Simulation summary

MgFe₆Ge₆ [P6/mmm, hexagonal] was studied in r2SCAN + spin-orbit coupling, where its mL(Fe) with spins along the c direction equals 0.055 Bohr magnetons and its Fe orbital moment for magnetization along the a axis equals 0.055 Bohr magnetons.